At the r2SCAN meta-GGA level, TiNi4Al5 (P4/mmm) (on the lattice of CoNi4Al5) shows a density of states within about 0.2 eV of the Fermi energy of 0.421 states/eV per atom.
According to r2SCAN meta-GGA, Ba3 Se2 Te1 (P-3m1, no. 164) (with the lattice vectors of Sr3Se2Te) has a calculated band gap of 1.69 eV.